Computed values

When a C atom (in C6H18HfN3; bonded to 3 H and N; one of 6 alike) of the adsorbed product of the step O-H* + Hf(NMe2)4 → O-Hf(NMe2)3* + HNMe2 on hydroxylated monoclinic ZrO2(-111), with 4.5 bridging OH per nm² (coverage 0.75 per nm²) is calculated with PBEsol ΔSCF on r2SCAN+rVV10 geometries (remark: not checked against measurements; the product may have lower forms), the core-level C 1s binding-energy shift (relative to C bonded to 3 H and N in gaseous Hf(NMe2)4, a mean over 8 such atoms) is -0.86 eV.

We ran HSE06 ΔSCF on r2SCAN+rVV10 geometries on a C atom (in C4H10Al; bonded to 3 H and C; one of 2 alike) of the adsorbed product of the step O-H* + AlEt3 → O-AlEt2* + C2H6 on (0001) face of hexagonal-phase La2O3 after hydroxylation, with OH at an areal density of 10.0 nm⁻² (coverage 0.83 × 10¹⁴ cm⁻²) (remark: not checked against measurements; one of several forms of this termination; the surface is metastable, as it has a lower form; the product may have lower forms; a little less sure, as it converged slowly) and found that its core-level C 1s binding-energy shift (relative to C bonded to 3 H and C in gaseous AlEt3) is -1.54 eV.

We ran RPBE ΔSCF on r2SCAN+rVV10 geometries on a C atom (in C4H12NSi; bonded to 3 H and N; one of 2 alike) of reacted SiMe2(NMe2)2 (split into C4H12NSi (on Ta), C2H5N (on Ta) and H (on Ta)) on uncovered (110) face of tantalum (coverage 0.81 × 10¹⁴ cm⁻²) (remark: not checked against measurements; other products may be lower) and found that its core-level C 1s binding-energy shift (relative to C bonded to 3 H and N in gaseous SiMe2(NMe2)2, after adding the adsorbate-free surface's work function) is -0.69 eV.

When a C atom (in CH3; bonded to 3 H, and to Zn of the surface) of the adsorbed product of the step AlMe2(OiPr) → AlMe(OiPr)* + Me* on pristine (10-10)-oriented slab of wurtzite-phase ZnO (coverage 0.75 × 10¹⁴ cm⁻²) is calculated with PBEsol ΔSCF on r2SCAN+rVV10 geometries (remark: not checked against measurements; the product may have lower forms), the core-level C 1s binding-energy shift (relative to C bonded to 3 H and Al in gaseous AlMe2(OiPr)) is -1.67 eV.